Calculated properties

compound  functional  band gap at 300 K, with r2SCAN's phonons [eV]
zinc blende beryllium selenide  HSE06's gap, shifted by Allen-Heine-Cardona theory (r²SCAN) and a learned potential's expansion (of a structure that only it relaxed)  3.29